Computed values

| formula | symmetry | theory | mean atoms-in-molecules (AIM) basin volume for Pt [Å3] | mean atoms-in-molecules (AIM) basin volume for Cu [Å3] | mean atoms-in-molecules (AIM) basin volume for Au [Å3] |
|---|---|---|---|---|---|
| monoclinic Pt3Cu4Au2 | No. 12 | r²SCAN | 17.2 | 10.5 | 17.0 |